With r2SCAN+rVV10, we obtain for initially bare Cu2O(111), after adsorbing 14.5 HCl per nm² (1.24 nm² cell) (remark: a rebuilt layer, which a real surface needn't reach; from a provisional projection) an ICOHP prior to modification, averaged over the intact Cu–Cu back bonds of a lifted surface Cu that ends up bound to 3 added Cl of -1.13 eV and an avg. ICOHP, intact back bonds to Cu (modified surface, lifted surface Cu bonded to 3 added Cl) of -0.52 eV.